Computed values

According to revPBE+D3(BJ), monoclinic Ga4N2PAs [Pm] has a density of states within about 0.4 eV of the Fermi level of 0.102 states/eV per atom.
According to r2SCAN, Ni4SiGe3 [Pm] has a density of states within about 0.4 eV of the Fermi level of 0.288 states/eV per atom.
According to RPBE, tetragonal HfCo2Ge [P4/mmm] has a density of states within about 0.4 eV of the Fermi level of 0.802 states/eV per atom.
At the r2SCAN level, trigonal Nb2S3Te [P3m1] (remark: doubtful) shows a density of states within about 0.4 eV of the Fermi level of 0.718 states/eV per atom.